{"compound": "β-phase Si3N4 (0001) surface with areal densities of 6.0 NH2/nm² and 6.0 NH/nm²", "system": "band of the rock of NH2 bonded to Si (mixed with the twist of NH2 bonded to Hf and Si; the higher in wavenumber of 2 such; one mode per cell) at the reacting site after the step N-H* + N-Hf(NH2)3* → (N)2Hf(NH2)2* + NH3 (earlier: HfCl4 binds at N-H and loses Cl as HCl, then NH3 replaces the grafted group's Cl with NH2, releasing HCl (three times)), 1.5 nm² surface cell", "method": "r2SCAN+rVV10", "remark": "the product may have lower forms", "contribution of the assigned motion to the band [%]": 59}
{"compound": "reaction HI* → H* + I* on Al/Ni-terminated NiAl(110) precovered with 7.5 I per nm²", "system": "supercell area of 0.94 nm²", "method": "RPBE//rev-vdW-DF2", "remark": "the layer rearranges into a higher form than its reference, and a lower one may exist; the barrier may be too high, as the path starts above the reactants' lowest state", "Ea,rev (from separately adsorbed products) [eV]": 0.72}
{"compound": "amorphous ternary oxide containing gallium and zinc in a mole ratio of 5 to 1", "system": "O atom (neighbours Ga at 1.85 Å (which has 4 O), Ga at 1.88 Å (3 O), Zn at 2.18 Å (5 O); 2.71 Å from the defect) at an O vacancy (charge 0; the missing O was bonded to 3 Ga; nearest metals Ga at 1.5 Å, Ga at 1.9 Å, Ga at 2.5 Å, Ga at 3.1 Å and Ga at 3.5 Å), 1 eV broadening, energies calibrated against the measured ZnO peak", "method": "LAK with a full core hole on r2SCAN geometries", "remark": "not checked against measurements; a learned potential made the glass", "O K-edge absorption cross section at the 1st of 2 peaks [Mb]": 0.92, "O K-edge XAS peak cross-section (peak 2 of 2) [Mb]": 1.02}
{"compound": "amorphous ternary oxide containing indium and zinc in a mole ratio of 1 to 3", "system": "Zn atom (neighbours O at 1.96, 2.05 and 2.08 Å; H at 1.75 Å; nearest metal Zn at 2.86 Å; 1.75 Å from the defect) at an O vacancy holding two H (charge 0; as two H on metals; the missing O was bonded to 3 In and 1 Zn; nearest metals In at 1.7 Å, Zn at 2.3 Å, In at 2.4 Å, In at 2.7 Å and In at 3.6 Å)", "method": "r2SCAN ΔSCF", "remark": "not checked against measurements; a learned potential made the glass", "Zn 2p core-level binding energy shift relative to the Zn average in the defect-free film [eV]": 0.18}
{"compound": "a CuInP2S6-type monolayer of CuYP2S6", "system": "uniform polarization reversal at fixed lattice, starting with the dipole pointing up, s is the path length over all atoms", "method": "r2SCAN+rVV10", "remark": "not checked against measurements", "upward off-centering of the mobile cation from the layer center at s = 0.29 Å [Å]": 1.00, "upward off-centering of the mobile cation from the layer center at s = 0.58 Å [Å]": 0.74, "upward off-centering of the mobile cation from the layer center at s = 0.9 Å [Å]": 0.48, "upward off-centering of the mobile cation from the layer center at s = 1.2 Å [Å]": 0.24, "upward off-centering of the mobile cation from the layer center at s = 1.51 Å [Å]": 0.00}
{"compound": "amorphous ternary oxide containing indium and zinc in a mole ratio of 1 to 2", "system": "O atom (bonded to 2 In and 2 Zn; 2.94 Å from the defect) at an O vacancy (charge +2; the missing O was bonded to 2 In and 2 Zn; nearest metals In at 2.2 Å, Zn at 2.2 Å, In at 2.3 Å, Zn at 2.8 Å and Zn at 3.4 Å)", "method": "r²SCAN", "remark": "such values missed their lab check; a learned potential made the glass", "oxygen-17 quadrupolar coupling C_Q [MHz]": -3.29, "EFG asymmetry parameter η": 0.83}
{"compound": "3C-silicon carbide", "space_group": "F-43m, cubic", "system": "Pb_C, q = +3, 3 unpaired spins", "method": "HSE06", "remark": "its small supercell probably lowers the symmetry; from a small supercell, whose images affect the defect strongly", "interatomic separation r(Pb-Si) for the 4 Si atoms closest to Pb [Å]": 2.40, "force constant k of the Pb–Si stretch (4 nearest Si atoms) [eV/Å²]": 12.7}
{"compound": "ordered Ga0.75Al0.25P", "space_group": "P-43m, cubic", "system": "Ti_Al, ordered phase of the alloy", "method": "HSE06", "remark": "less sure for a partly filled d or f shell; this method missed its lab check", "(+1/0) donor level above the valence band [eV]": 0.71, "(+1/0) donor level below the conduction band [eV]": 1.57, "(0/-1) acceptor level above the valence band [eV]": 1.66, "(0/-1) acceptor level below the conduction band [eV]": 0.63}
{"compound": "WS2 (tungsten disulfide)", "system": "primary W recoil, 2H form, one trajectory with 32.6 eV transferred to an atom bound to 6 sulfur atoms, supercell of 150 atoms at 0 K on the r2SCAN+rVV10 lattice, initial momentum approx. 3° off [-1010] and 38° off the direction toward a bonded neighbour, its line passing 1.5 Å from the S site 1.9 Å further on", "method": "r²SCAN", "remark": "not checked against measurements; run without spin, though a magnetic state lies lower", "stored energy of the relaxed damage [eV]": 10.33}
{"compound": "Hf(NEtMe)4 adsorbed on Ge(100)-(2×1), with one Cl on each dimer atom", "system": "molecularly adsorbed at 0.39 per nm²", "method": "RPBE-D3//r2SCAN+rVV10", "remark": "not checked against measurements; the gap nearly closes, so it's sensitive to the cell and method; at best metastable, as a reacted form is lower in r2SCAN+rVV10", "adsorption energy E_ads (negative = exothermic) [eV]": -0.68}
{"compound": "diamond(111):H at full coverage (one H per topmost C atom)", "system": "ordered monolayer of the alkene C6H12 (C-H* + R-CH=CH2 → C-CH2CH2R*, R = butyl), molecules packed at 4.56 per nm², 1 to a cell", "method": "rev-vdW-DF2", "number of gauche dihedrals in the tail chains [per cell]": 0, "avg. no. of bonds to substrate [per molecule]": 1, "bond length from the molecule's C to the surface's C [Å]": 1.59}
{"compound": "P_1 on Ru(10-10)", "method": "GGA-PBEsol", "distance to the closest Ru atom at the transition state for the easiest surface hop [Å]": 2.24, "height above the topmost atom of the clean surface at the saddle point of the lowest-barrier hop [Å]": 1.37, "Bader charge at the saddle point of the lowest-barrier hop [e]": -0.15, "adatom local spin magnetic moment, magnitude, by Hirshfeld analysis at the saddle of the minimum-barrier hop [μB]": 0.00}
{"compound": "sinoite (disilicon dinitride oxide)", "system": "Bi_Si", "method": "r²SCAN", "distance between Bi and its nearest neighbor N in the -3 charge state [Å]": 2.26, "off-center distance of the Bi dopant, charge state -3 [Å]": 1.67}
{"compound": "perovskite BaTiO3 with 1 Sr for Ba and 1 Hf for Ti in 8 formula units", "system": "one quasi-random cell, stress-free, space group R3m, pseudocubic axes a ≤ b ≤ c", "method": "PBEsol on r2SCAN+rVV10 geometries", "remark": "this method missed its lab check", "optical relative permittivity parallel to a": 5.71, "optical dielectric constant along the b axis": 5.71, "optical permittivity ε∞ along c": 5.71}
{"compound": "amorphous multicomponent oxide with In, Ga and Zn cations in a mole ratio of 1:1:2", "system": "O atom (bonded to 1 In, 1 Ga and 2 Zn; 2.56 Å from the defect) at an O vacancy with one H 4.3 Å away (charge -1; as H on metal; the missing O was bonded to 2 In and 2 Zn; the metals nearest to the vacant site are In at 1.7 Å, Zn at 1.9 Å, Zn at 2.0 Å, Zn at 2.6 Å and Zn at 3.3 Å)", "method": "LAK on r2SCAN geometries", "remark": "such values missed their lab check; a learned potential made the glass; it may ionize in a larger cell; metals trap two of the electrons, and in HSE06 such forms are almost never as stable as charge +1; includes a lasting rearrangement of the glass", "oxygen-17 quadrupolar coupling C_Q [MHz]": 2.07}
{"compound": "Ni3Si (trinickel silicide)", "space_group": "Pm-3m, cubic", "system": "Hf impurity, rich limits from the elemental reference phases or the onset of spontaneous vacancy formation, neglecting secondary compound phases", "method": "PBEsol on r2SCAN geometries", "remark": "the same calculation in r2SCAN missed its lab check; this route is in doubt", "equilibrium activation energy Q for diffusion via Ni vacancies in the Ni-rich limit, measured from its lowest-energy site [eV]": 4.67, "equilibrium activation energy Q for diffusion via Ni vacancies in the Si-rich limit, measured from its lowest-energy site [eV]": 1.71}
{"compound": "amorphous In-Ga-Zn oxide (In:Ga:Zn = 3:2:1)", "system": "Ga atom (bonded to 4 O; to 5 O without the defect; 2.31 Å from the defect) at an O vacancy holding one H (charge -1; as H on metal; the missing O was bonded to 2 In and 2 Ga; nearest metals Ga at 1.6 Å, Ga at 1.7 Å, In at 2.5 Å, In at 2.9 Å and In at 3.5 Å)", "method": "r²SCAN", "remark": "such values missed their lab check; a learned potential made the glass; metals trap two of the electrons, and in HSE06 such forms are almost never as stable as charge +1; includes a lasting rearrangement of the glass", "⁷¹Ga C_Q [MHz]": 22.7, "EFG asymmetry parameter η": 0.18}
{"compound": "Rh_Si in ZrSi2(021) (Si-terminated, top-plane site)", "system": "c shortest, b longest axis (c < a < b)", "method": "r2SCAN+rVV10 on rescaled rev-vdW-DF2 geometries", "remark": "the same calculation in rev-vdW-DF2 missed its lab check on pure metals", "ΔE_sub (Rh from Rh(s), Si to Si(s)) [eV]": 0.61, "seg. energy (ref. like site at depth 5.6 Å, negative favors this site) [eV]": -0.41}
{"compound": "clean C54 TiSi2(001) surface", "system": "N atom (bonded to 2 Si and 2 Ti of the surface) of reacted Co(CO)3(NO) (split into C3CoO3 (on Si and Ti), N (on Si and Ti) and O (on Si and Ti)), adsorbed at a surface density of 0.64 × 10¹⁴ per cm²", "method": "RPBE ΔSCF on r2SCAN+rVV10 geometries", "remark": "its lab check passed, but had no case like this; the thin slab distorts; the surface is metastable, as it has a lower form; other products may be lower", "N 1s BE (vs. EF, one-point calibration to experiment) [eV]": 396.84}
{"compound": "the reaction CH3CH* → CH2CH* + H* on Al-terminated D023-ZrAl3(110)", "method": "rev-vdW-DF2", "remark": "this method missed its lab check", "activation energy from the adsorbed reactant [eV]": 1.23}
{"compound": "Cu", "space_group": "Fm-3m", "system": "K on Cu's site", "method": "PBEsol on r2SCAN geometries", "remark": "not checked against measurements", "K defect formation energy (reference: elemental bulk K) [eV]": 4.19}
{"compound": "AlF3", "system": "recoiling Al atom, α-AlF3 structure, bonded to 6 F, 176-atom cell at 0 K, kicked along [-0.28 1 -0.72 -0.28], 24° from pointing at a bonded neighbour, on a line that passes 0.8 Å from the F atom 1.6 Å ahead", "method": "r2SCAN molecular dynamics", "maximum excursion d_max of the primary knock-on atom (PKA) following a recoil of 42.8 eV [Å]": 4.53, "maximum excursion d_max of the primary knock-on atom (PKA) following a recoil of 51.4 eV [Å]": 5.09, "maximum excursion d_max of the primary knock-on atom (PKA) following a recoil of 61.6 eV [Å]": 5.31, "maximum excursion d_max of the primary knock-on atom (PKA) following a recoil of 67.5 eV [Å]": 5.33, "maximum excursion d_max of the primary knock-on atom (PKA) following a recoil of 74 eV [Å]": 5.02}
{"compound": "Si3H8* → SiH3SiHSiH3* + H* on Co/Si-terminated CoSi(100) with 4.3 preadsorbed PF3 per nm²", "system": "supercell area of 1.17 nm²", "method": "r2SCAN+rVV10//rev-vdW-DF2", "remark": "not checked against measurements; an adsorbate has partly split; the slab's lower magnetic state isn't used", "energy change of the surface reaction, each species adsorbed on its own [eV]": -0.12}
{"compound": "bare θ-TaN(0001), ending in Ta", "system": "C atom (in C3H7O; bonded to H, O and 2 C) of reacted iPrOH (split into C3H7O (on Ta) and H (on Ta)), adsorbed at a surface density of 1.12 × 10¹⁴ per cm²", "method": "r2SCAN ΔSCF on r2SCAN+rVV10 geometries", "remark": "its lab check passed, but had no case like this; the surface is metastable, as it has a lower form; other products may be lower", "C 1s BE (vs. EF, one-point calibration to experiment) [eV]": 286.56}